Computed values

* HgCa<sub>2</sub>O<sub>2</sub>I<sub>2</sub> in C2/m, no. 12, in the Ca<sub>2</sub>HgO<sub>2</sub>Br<sub>2</sub> lattice: MS2 direction-averaged hole mass m<sub>h</sub> (harmonic mean) 0.528 mₑ
* ScLiRb<sub>2</sub>H<sub>6</sub> in Fm-3m, no. 225: HSE12 (remark: doubtful) direction-averaged hole mass m<sub>h</sub> (harmonic mean) 2.054 mₑ